Computed values

Compound  Symmetry  Functional  Remark  Calculated band gap [eV]
Hf₃S₃Se₂Te  Cm  rVV10  doubtful: the gap is so narrow that the bands may be crossed or inverted  0.06
Mg₂Hf₂Ti  I4/mmm  WC  -  0.00